First-principles data

Calculations on Sc on the Cu site (Sc$_\text{Cu}$) in hexagonal beta-CuCNS (1 in 8) with DFT-r2SCAN yield a total spin magnetic moment of the cell of 2 Bohr magnetons and a maximum local spin moment of 0.610 Bohr magnetons.
Calculations on a neutral Se vacancy (next to 4 Ca) in BaCa2ZnSe4 in Cmcm (32-atom cell) with DFT-PBEsol (remark: doubtful: the moment doesn't fit the electron count, so bands are partly filled on this k-mesh) yield a total spin magnetic moment of the cell of 0.889 Bohr magnetons and a maximum local spin moment of 0.035 Bohr magnetons.